WSb2O6 (P21)
functional: r²SCAN
formation energy: -1.83 eV/atom

Cs2OsS4 (P21/m)
functional: r2SCAN+rVV10
formation energy: -0.80 eV/atom

Na2PbThSe4 (P2/m)
functional: r2SCAN+rVV10
formation energy: -1.47 eV/atom

Zr2Ni2Sn (P42/mnm)
functional: r²SCAN
formation energy: -0.60 eV/atom